DFT results

We ran r2SCAN+rVV10 on Ta5Fe (P4/mmm) and found that its DOS within ~0.2 eV of E_F is 0.842 states/eV per atom, its spin polarization near E_F is 6.57 % and its max. atomic spin moment m_s is 1.668 Bohr magnetons.
We ran r2SCAN+D3(BJ)+SOC on the (110) surface plane of C3 Hf1 Zr2 (I4/mmm) (d_slab = 9.3 Å) and found that its DOS within ~0.2 eV of E_F is 0.148 states/eV per atom.